Calculations on the gas-phase reaction Si(CH3)3(N(CH3)2) + cyclo[OSiH2OSiH2OSiH2OSiH2] → Si(CH3)3(OSiH2OSiH2OSiH2OSiH2N(CH3)2) (second reactant: a molecular model of a siloxane ring of four Si; surface modeled: silica) with ωB97X-D3(BJ) yield a Hirshfeld charge on the less positive Si at the reaction site in the product of 0.43 e and a Hirshfeld charge on the more positive Si at the reaction site in the product of 0.45 e.
Calculations on the gas-phase insertion SiCl(CH3)3 + SiCl2 → CH3Si(CH3)2SiCl3 with ωB97X-D3(BJ) yield a Hirshfeld charge on the less positive Si at the reaction site in the product of 0.25 e and a Hirshfeld charge on the more positive Si at the reaction site in the product of 0.29 e.